formula & case & functional & shortest distance from the molecule's N to the surface's Ru [Å] & height of the precursor's Ru above the undisturbed layer's top heavy atom [Å] & net Bader charge of the adsorbed molecule [e] \\
\hline
clean ruthenium (0001) surface & (ethylcyclopentadienyl)(pyrrolyl)ruthenium adsorbed on a full inhibitor layer of bis(dimethylamino)dimethylsilane (bound by SiMe2(NMe2)2 → SiC6H17N2* + ½ H2; 1.9 per nm²), less one molecule per cell,, simulation cell cross-section 1.57 nm² & r2SCAN+rVV10 & 2.17 & -0.9 & -0.06 \\